La2IrGe3 [P6/mmm]
functional: r²SCAN
ω_p: 2.89 eV
rms band velocity at the Fermi level: 3.93 ×10⁵ m/s
ρ_0 × λ: 24.8 ×10⁻¹⁶ Ω m²
min. plasma freq.: 2.78 eV
max. plasma freq.: 3.11 eV
ρλ along the most favorable axis: 21.2 ×10⁻¹⁶ Ω m²

AuInSnSe3 [Cmcm], 119Sn Mössbauer spectrum
functional: r²SCAN+rVV10
Sn isomer shift relative to CaSnO3 or SnO2: 3.21 mm/s
quadrupolar splitting for Sn: -1.42 mm/s
EFG V_zz (Sn): 16.6 ×10²¹ V/m²
EFG asymmetry parameter η at the Sn site: 0.47

C15H12Cl2N2O2 [P-1]
functional: HSE06
calculated VBM–CBM gap: 3.47 eV

CaAu2(SO4)4 [C2/m]
functional: r²SCAN shifted to the HSE06 gap
optical absorption edge at 1 μm⁻¹ (direct transitions only): 3.79 eV
calculated absorption onset energy minus bandgap: 0.17 eV
optical absorption edge at 10 μm⁻¹ (direct transitions only): 4.08 eV
α_direct at λ = 589 nm: 0.00 per μm
ideal solar cell efficiency for a 0.5 μm thick absorber with direct absorption only: 0.4 %

Mn3V2O8 [I-4]
functional: r²SCAN+U
effective density of states for holes at room temperature: 4.3e+20 cm⁻³
energy offset ΔE to the next same-spin valence band: 0.00 eV
magnitude of the VBM offset between spin channels: 0.31 eV

ordered K2.5Li0.5As [P63/mmc]
functional: r²SCAN+rVV10
average volume per atom: 34.2 Å3/atom

Ac3TaO7 [Cmcm]
functional: r²SCAN
energy spacing of the two uppermost valence bands: 0.00 eV

Sr3Zn4Al4 [I-43m]
functional: r²SCAN
400–700 nm absorption cross section per volume of a sphere in water in the small-particle limit: 16 μm²/μm³
700–1350 nm absorption cross section per volume of a sphere in water in the small-particle limit: 5.3 μm²/μm³

Mg3NiO4 [Cmmm]
functional: r²SCAN+U
magnetization M: 0.00 μ_B/atom

KBa2Ta3O10 [P4/mmm]
functional: r²SCAN
occupation n_3p per K atom: 6.0
barycentre of the filled part of the K 3p band referenced to the valence band edge E_v: -11.95 eV
occupation n_5p per Ba atom: 5.9
barycentre of the filled part of the Ba 5p band referenced to the valence band edge E_v: -10.15 eV
occupation n_5d per Ta atom: 2.4
barycentre of the filled part of the Ta 5d band referenced to the valence band edge E_v: -3.37 eV

Mo2Si4O7(PO4)4 [P-1]
functional: r²SCAN+U shifted to the HSE06 gap
optical absorption edge at 1 μm⁻¹ (direct transitions only): 3.51 eV
calculated absorption onset energy minus bandgap: 0.13 eV
optical absorption edge at 10 μm⁻¹ (direct transitions only): 5.04 eV
α_direct at λ = 589 nm: 0.00 per μm
ideal solar cell efficiency for a 0.5 μm thick absorber with direct absorption only: 0.6 %

C9H6N2O3 [P21/c]
functional: HSE06
calculated VBM–CBM gap: 3.02 eV